First-principles data

Formula & Space group & System & Theory & Electron work function [eV] \\
\hline
tetragonal Ir2YSi2 & #139 & (001) surface plane & r²SCAN & 2.84 \\